First-principles data

We ran r2SCAN+D3(BJ) on the neutral Hf self-interstitial in monoclinic ordered HfS$_{1.25}$Te$_{0.75}$ [Pm, monoclinic] (relative to the pure elements, supercell of 24 atoms) and found that its E$_{form}$ is -0.57 eV. We ran DFT-PBEsol on a neutral Zn monovacancy in tetragonal ordered Cd$_{0.5}$Hg$_{0.25}$Zn$_{0.25}$S [P$\bar{4}$m2, tetragonal] (relative to the pure elements, supercell of 32 atoms) and found that its E$_{form}$ is 3.90 eV. We ran vdW-DF3-opt1 on a neutral O interstitial in Hf4O [Pm-3m] (40-atom cell, Hf-rich) (remark: doubtful: it includes the strain energy of another functional's geometry) and found that its E$_{form}$ is 0.37 eV. We ran DFT-HSE06 on a neutral Bi interstitial in PtPd3Bi8 [R-3] (24-atom cell, from the pure elements) (remark: doubtful: it includes the strain energy of another functional's geometry) and found that its E$_{form}$ is 1.98 eV. When neutral Sc on the Pd site (13-fold site) in hexagonal ScPd$_{6}$Sn$_{2}$ [P$\bar{6}$2m, hexagonal] (relative to the pure elements, supercell of 27 atoms) is calculated with MACE-MPA-0 (machine-learned potential), the E$_{form}$ is -0.72 eV. When a neutral Cr monovacancy in orthorhombic CaCr$_{2}$B$_{6}$ [Immm, orthorhombic] (relative to the pure elements, supercell of 27 atoms) is calculated with DFT-PBEsol, the E$_{form}$ is 3.36 eV. When a neutral Se monovacancy (site 1 of 4) in rhombohedral ordered CdS$_{0.5}$Se$_{0.5}$ [R3m, rhombohedral] (relative to the pure elements, supercell of 48 atoms) is calculated with DFT-r2SCAN, the E$_{form}$ is 2.92 eV. We ran TM on a neutral N interstitial defect in tetragonal Zr$_{3}$Co$_{2}$Zn [P4/mmm, tetragonal] (relative to the pure elements, supercell of 24 atoms) (remark: doubtful: it includes the strain energy of another functional's geometry) and found that its E$_{form}$ is -2.87 eV.